First-principles data

[DFT-HSE06] germanium dangling bond back-bonded to three germanium atoms near the interface of SiO2 with Ge(001), at a depth of 1.0 Å in the Ge from interface 2 (remark: one site in one model; one charge is only metastable; this method failed its lab check on Si and SiC): (+1/0) charge transition level above the Ge VBM = -0.45 eV, (0/-1) charge transition level above the Ge VBM = -0.07 eV
[r2SCAN ΔSCF on r2SCAN+rVV10 geometries] hydroxylated alpha-phase Al2O3 (0001) with 15.3 × 10¹⁴ bridging OH groups per cm², O atom (in CH3AlClO3; bonded to H and O; accepting an H bond from O, donating an H bond to Cl) of the adsorbed product of the step O-AlMeCl* + O3 → O-AlCl(CH2-OOOH)* (earlier: AlMe2Cl monomer binds at O-H and loses Me as CH4), adsorption density 0.73 nm⁻² (remark: its lab check passed, but had no case like this; the product may have lower forms; less sure, as electrons probably drifted into a level that the hole pulls down): O 1s binding energy (referenced to the vacuum level of the adsorbate-free surface, calibrated to one measured line) = 537.18 eV, O 1s binding energy shift relative to the substrate peak = 2.94 eV, core-hole screening contribution to the O 1s BE shift relative to the substrate signal = 0.14 eV